r2SCAN + defect scattering theory predicts that W$_{i}$ in cubic CoSi$_{2}$ (Fm$\bar{3}$m) (remark: not checked against measurements) has a residual resistivity in the dilute limit of 13.4 μΩ cm per at.%.
DFT (r2SCAN) predicts that Al dopant at the fcc-Cu Σ27[1$\bar{1}$0](115) STGB (on the most open Cu site of the GB, 1 solute/1.00 nm²) (remark: this method missed its lab check) has a segregation energy from a substitutional site in bulk Cu (negative if bound) of -0.12 eV.
ωB97M-V/C-PCM//B3LYP-D4 gives the aqueous cleavage of the Si-H bond of Si(SiH3)3-H (a cluster model of silicon) by HF2⁻ (3 further explicit waters, etchant at 1 mol/L, associative path) (remark: this method missed its lab check; the change with temperature is unreliable) a log10 of the Eyring rate per bond in s⁻¹ (80 °C, 1 mol/L of etchant) of -2.0.
rev-vdW-DF2 gives atomic Si adsorbed on Al/Co-terminated CoAl(110) a shortest bond from adsorbate Si to surface Co of 2.20 Å and a shortest bond from adsorbate Si to surface Al of 2.67 Å.
r2SCAN on HSE06 geometries gives the Ga$_{Si}$–Zn$_{Si}$ center in Si-I (charge 0, spin 1/2, about Cs symmetry, nucleus: Si with 4 Si at 2.35 to 2.36 Å, 3.8 Å from the atom with the most spin, mean of 2 alike) (remark: probably depends on the cell's size; the isotropic part lacks core polarization) an isotropic ²⁹Si hyperfine coupling a of -8.50 MHz and an axial ²⁹Si hyperfine coupling b (A∥ = a + 2b) of -3.45 MHz.
r2SCAN-D4//ωB97X-D3(BJ) predicts that the gas-phase dissociative ionization e⁻ + Fe(CO)3(NCMe) → Fe(CO)3 + MeCN⁺ + 2 e⁻ (NCMe: acetonitrile) (remark: not checked against measurements) has a thermochemical threshold energy at 0 K of 13.08 eV.
DFT (r2SCAN) predicts that the F$_{O}$–H$_{i}$ center in tetragonal HfSiO$_{4}$ (I4$_{1}$/amd) (charge 0, C1 symmetry, atom: the defect's F, with 1 H, 1 Si, 2 Hf and 4 O as neighbours) has a single-atom (Einstein) wavenumber (stiffest axis, with all other atoms held) of 394 cm-1, a single-atom (Einstein) wavenumber (middle axis, with all other atoms held) of 378 cm-1 and a single-atom (Einstein) wavenumber (softest axis, with all other atoms held) of 321 cm-1.
hybrid DFT (HSE06) gives Li$_{i}$ in triclinic HfZrO$_{4}$ (P$\bar{1}$) (chemically ordered alloy, elemental reservoirs (Δμ$_{i}$ = 0 for all species)) (remark: a lower state may be missing; not checked against measurements) a formation energy with Fermi level in mid gap of -1.13 eV, a most stable charge with Fermi level in mid gap of 1 e, a formation energy with Fermi level at valence band top (charge +1) of -3.85 eV and a formation energy with Fermi level at valence band top (charge 0) of 1.32 eV.
PBEsol on HSE06 geometries predicts that the As$_{Si}$–V$_{O}$ center in alpha-quartz SiO$_{2}$ (P3$_{2}$21) (charge 0, spin 1/2, about C1 symmetry, nucleus: As with 3 O at 1.77 to 1.78 Å, part of the defect, 2.93 Å from the atom with the most spin) (remark: the isotropic part lacks core polarization; in a test radical the isotropic part was over 25% off the all-electron value) has an isotropic ⁷⁵As hyperfine coupling a of 1688 MHz and an axial ⁷⁵As hyperfine coupling b (A∥ = a + 2b) of 33.4 MHz.
ωB97M-V/SMD//B3LYP-D4 gives the second intermediate in the aqueous cleavage of the Zn-O bond of Zn(OH)(H2O)2-OIn(OH)2(H2O) (a cluster model of an oxide of In, Ga, Zn or Sn, such as IGZO or ITO) by HF2⁻ (3 further explicit waters, etchant at 1 mol/L, a path on which the metal first binds the new group; at this point: with the bond whole and a new group other than water on the metal) a Zn-O Wiberg bond order (bond to the leaving group) of 0.17, an intrinsic atomic orbital charge on the central Zn of 1.59 e and an intrinsic atomic orbital charge on the leaving O of -1.02 e.
LDA on PBEsol geometries gives Al randomly substituted for Re in tetragonal Re$_{2}$Al (I4/mmm) (concentration 9% on the rhenium sublattice, 6.2 per 100 sites overall) a density of states at the Fermi level of 0.48 states/(eV atom).
DFT (r2SCAN) gives an O atom (bonded to 3 Ga; 2.85 Å from the defect) at an O vacancy holding two H (charge 0; as two H on metals; the missing O was bonded to 3 Ga; nearest metals Ga at 1.6 Å, Ga at 2.0 Å, Ga at 2.1 Å, Ga at 3.5 Å and Ga at 3.5 Å) in amorphous GaZnO_x (Ga/Zn = 5/1) (remark: such values missed their lab check; a learned potential made the glass) a quadrupole coupling C_Q of ¹⁷O of 5.30 MHz and a field-gradient asymmetry η of 0.57.
DFT (r2SCAN) gives the V$_{C}$–V$_{Si}$ center in 4H-SiC (quasi-cubic (k) C and Si sites, total magnetic moment 1 μ_B for q = -1 and 0 μ_B for q = -2, metastable configuration for q = -2) (remark: such values missed their lab check) an emission width at 0 K (hole capture at charge -2) of 0.29 eV.
hybrid DFT (HSE06) gives interstitial N$_{2}$ in a-InGaZnO with In:Ga:Zn = 1:2:1 (E$_{F}$ = E$_{C}$, N$_{2}$ gas reference) (remark: a learned potential made the glass; not checked against measurements; without dispersion) a standard deviation over sites beside voids of the formation energy (charge 0) of 0.26 eV.
transition-state theory on r2SCAN+rVV10 predicts that the reaction Zn-O + H2O → Zn-OH + H-O of one molecule with one Zn-O bond in amorphous InGaZnO4 (at one 1.89 Å bond picked as typical, with the attacked Zn bonded to 4 O, and the leaving O to 2 Ga and 1 Zn at angles of 114° and 128° to the bond) (remark: not checked against measurements; a learned potential made the glass; other bonds change too; the search is unsure in glasses with a metal; includes the molecule's move from another atom, where it may react more easily; the attacked bond doesn't fully break; no tunnelling or back reaction) has a log10 of the rate constant in s⁻¹ (once the molecule is beside the bond, 400 °C) of 4.1 and a log10 of the rate constant in s⁻¹ (once the molecule is beside the bond, 900 °C) of 8.2.
r2SCAN-D4//PBE0-D3(BJ) predicts that the gas-phase reaction Si(NMe2)3(NiPr2) → Si(NHiPr)(NMe2)3 + propene (remark: not checked against measurements) has a reaction enthalpy at 298 K of 45.6 kJ/mol.